{"formula": "bare Ta(110) surface", "case": "ordered monolayer of the carboxylic acid C7H6O2 (R-COOH → RCOO* + ½ H2, R = phenyl)", "xc": "BEEF-vdW on rev-vdW-DF2 geometries", "remark": "this kind of calculation missed its lab check; at one density or more, a carboxylate has bent over, and binds through its carbon too", "surface density that minimises the energy per adsorbed molecule (3.72, 4.35 and 5.21 compared) [molecules/nm²]": 3.72}
{"formula": "germanium (Ge)", "sg": "Fd-3m", "case": "S_Ge at the perfect screw dislocation, Burgers vector 1/2⟨110⟩, line along ⟨110⟩, core structure: glide set, reconstructed with a double period, one defect per 16.1 Å of line", "xc": "HSE06 on r²SCAN geometries", "remark": "the same calculation in r2SCAN missed its lab check in Si; the clean core has a lower form, which was corrected for; an electronic state is unsure", "defect–dislocation binding energy (>0 attractive), Fermi level 48% up the band gap, core charge 0, bulk charge +1 [eV]": 1.60, "segregation energy to the dislocation for charge state 0, sign chosen so that positive means attraction [eV]": 1.67}